First-principles data

At the LDA on r²SCAN+rVV10 geometries level, a shorted capacitor of tetragonal (P4mm) BaTiO3 (001) between Al(001) electrodes (16 cation planes thick, ending in TiO2 below and BaO above, fcc Al strained to fit the film, abrupt single-domain model, polarized away from the top interface) (remark: the same calculation in HSE06 missed its lab check; an electrode reconstructed; carriers spilled into the film in r2SCAN+rVV10, so barriers and fields reflect a pinned band edge, not the interface) shows an electron barrier (interface that the polarization points away from) of -0.45 eV, an electron barrier (interface that the polarization points toward) of -0.15 eV, a hole barrier (interface that the polarization points away from) of 2.21 eV and a hole barrier (interface that the polarization points toward) of 1.91 eV. According to PBEsol with a finer k-mesh on r²SCAN+rVV10 geometries, a shorted MIM capacitor with a wurtzite AlN(0001) dielectric and Pd(110) electrodes (8-cation-plane slab, fcc Pd epitaxially strained to the slab, atomically abrupt contacts, no domain walls) (remark: the same calculation in HSE06 missed its lab check) has an electron barrier (interface that the polarization points away from) of 3.28 eV, an electron barrier (interface that the polarization points toward) of 2.46 eV, a hole barrier (interface that the polarization points away from) of 0.91 eV and a hole barrier (interface that the polarization points toward) of 1.73 eV. At the PBEsol with a finer k-mesh on r²SCAN+rVV10 geometries level, a tetragonal P42/nmc Hf$_{0.5}$Zr$_{0.5}$O$_2$ (100) film sandwiched between W(110) electrodes under short-circuit conditions (8 cation planes thick, ordered alloy, clamped to the polar phase's lattice, pseudocubic indices, fourfold axis in the plane along the polar phase's long axis, bcc W strained to fit the film, abrupt single-domain model) (remark: the same calculation in HSE06 missed its lab check) shows an electron barrier (mean of both interfaces) of 0.93 eV and a hole barrier (mean of both interfaces) of 3.33 eV. At the LDA on r²SCAN+rVV10 geometries level, a shorted capacitor of polar (Pca21) Hf0.5Zr0.5O2 (111) between Ru(0001) electrodes (6 cation planes thick, ordered alloy, hcp Ru strained to fit the film, abrupt single-domain model, polarization counted from cubic fluorite, with Ta in place of all the outermost cations and 1/2 O added for each outermost cation at its top interface, polarized toward the top interface) (remark: the same calculation in HSE06 missed its lab check; the film became distorted at an interface) shows an electron barrier (interface that the polarization points away from) of 1.41 eV, an electron barrier (interface that the polarization points toward) of 1.08 eV, a hole barrier (interface that the polarization points away from) of 2.54 eV and a hole barrier (interface that the polarization points toward) of 2.88 eV. According to PBEsol on r²SCAN+rVV10 geometries, a tetragonal PbTiO$_3$(001) thin film (space group P4mm) with platinum (001) top and bottom electrodes shorted together (17 cation-containing layers, TiO$_2$ facing the electrodes, film at -1% equibiaxial strain, face-centred cubic Pt strained into registry with it, atomically abrupt, monodomain) (remark: the same calculation in HSE06 missed its lab check) has an electron barrier (interface that the polarization points away from) of 0.80 eV, an electron barrier (interface that the polarization points toward) of 0.76 eV, a hole barrier (interface that the polarization points away from) of 0.91 eV and a hole barrier (interface that the polarization points toward) of 0.95 eV. At the HSE06 band edges on the r²SCAN+rVV10 line-up level, a shorted capacitor of polar (Pca21) Hf0.5Zr0.5O2 (001) on Ti-ended TiN(111) and under W(110) (8 cation planes thick, ordered alloy, rock-salt TiN and bcc W strained to fit the film, abrupt single-domain model, polarization counted from cubic fluorite, polarized away from the top interface) (remark: this method missed its lab check; the film became distorted at an interface) shows an electron barrier (interface that the polarization points away from) of 1.76 eV, an electron barrier (interface that the polarization points toward) of 0.91 eV, a hole barrier (interface that the polarization points away from) of 3.96 eV and a hole barrier (interface that the polarization points toward) of 4.81 eV. At the TASK on r²SCAN+rVV10 geometries level, a shorted MIM capacitor with a wurtzite Al$_{0.67}$Sc$_{0.33}$N(0001) dielectric and Al(111) electrodes (8 cation planes thick, ordered alloy with zigzag chains of the rarer cation, fcc Al strained to fit the film, abrupt single-domain model, with 1 N removed and 1 O added for each outermost cation at its top interface, polarized toward the top interface) (remark: the same calculation in HSE06 missed its lab check; an electrode reconstructed; carriers spilled into the film in r2SCAN+rVV10, so barriers and fields reflect a pinned band edge, not the interface) shows an electron barrier (interface that the polarization points away from) of 1.00 eV, an electron barrier (interface that the polarization points toward) of -0.40 eV, a hole barrier (interface that the polarization points away from) of 2.65 eV and a hole barrier (interface that the polarization points toward) of 4.04 eV. At the PBEsol on r²SCAN+rVV10 geometries level, a shorted capacitor of tetragonal (P4mm) BaTiO3 (001) between Ir-ended IrAl(001) electrodes (16 cation planes thick, ending in TiO2 below and BaO above, CsCl-type IrAl strained to fit the film, abrupt single-domain model, polarized toward the top interface) (remark: the same calculation in HSE06 missed its lab check; the electrode is strained by up to 6.2%; a band edge may be pinned at the Fermi level) shows an electron barrier (interface that the polarization points away from) of 0.24 eV, an electron barrier (interface that the polarization points toward) of 0.62 eV, a hole barrier (interface that the polarization points away from) of 1.59 eV and a hole barrier (interface that the polarization points toward) of 1.21 eV.